Calculated properties

BaMnPtO6 [P312], neutral O vacancy, 27-atom cell
functional: r2SCAN+rVV10
net magnetic moment of the simulation cell (spin only): 5 Bohr magnetons
maximum local spin moment: 2.413 Bohr magnetons

Sr$_{2}$Zn$_{3}$O$_{5}$ [No. 71], neutral missing O atom (site 2 of 3), 50 atoms per supercell, pure elements as reference
functional: PBEsol
formation enthalpy: 4.02 eV

Ti$_{2}$PtNi$_{2}$ [No. 127], (100)-oriented surface, 6.7 Å thin film
functional: r2SCAN
surface energy per unit area: 2.44 J m-2

SrCaHgP2 [Cmc21], (110) surface, 12.3 Å film
functional: vdW-DF3-opt1
electron affinity (EA): 2.61 eV